Zr3CuZn2 [P4/mmm] by DFT-LDA => formation enthalpy -0.20 eV per atom